Formula  Functional  Result
interface of In0.625Ga0.375As with InP grown on InP(001)  HSE06 + spin-orbit coupling  conduction band lineup (InP measured from In0.625Ga0.375As) 0.377 eV; valence band lineup (In0.625Ga0.375As measured from InP) 0.472 eV; calculated energy gap of In0.625Ga0.375As 0.536 eV; calculated energy gap of InP 1.38 eV
interface of In0.6875Ga0.3125As0.8125P0.1875 with In0.3125Al0.6875As0.9375P0.0625 grown on InP(001)  HSE06 + spin-orbit coupling  conduction band lineup (In0.3125Al0.6875As0.9375P0.0625 measured from In0.6875Ga0.3125As0.8125P0.1875) 0.826 eV; valence band lineup (In0.6875Ga0.3125As0.8125P0.1875 measured from In0.3125Al0.6875As0.9375P0.0625) 0.245 eV; calculated energy gap of In0.6875Ga0.3125As0.8125P0.1875 0.660 eV; calculated energy gap of In0.3125Al0.6875As0.9375P0.0625 1.73 eV
interface of In0.75Al0.1875Ga0.0625As with In0.6875Al0.3125As0.75Sb0.25 grown on In0.875Al0.125As(001)  HSE06 + spin-orbit coupling  conduction band lineup (In0.6875Al0.3125As0.75Sb0.25 measured from In0.75Al0.1875Ga0.0625As) 0.235 eV; valence band lineup (In0.75Al0.1875Ga0.0625As measured from In0.6875Al0.3125As0.75Sb0.25) -0.216 eV; calculated energy gap of In0.75Al0.1875Ga0.0625As 0.651 eV; calculated energy gap of In0.6875Al0.3125As0.75Sb0.25 0.670 eV
Zn0.5Cd0.5Se/Zn0.375Mg0.625Se0.875Te0.125 on InP(001)  HSE06 + spin-orbit coupling  conduction band lineup (Zn0.375Mg0.625Se0.875Te0.125 measured from Zn0.5Cd0.5Se) 0.700 eV; valence band lineup (Zn0.5Cd0.5Se measured from Zn0.375Mg0.625Se0.875Te0.125) 0.123 eV; calculated energy gap of Zn0.5Cd0.5Se 1.75 eV; calculated energy gap of Zn0.375Mg0.625Se0.875Te0.125 2.57 eV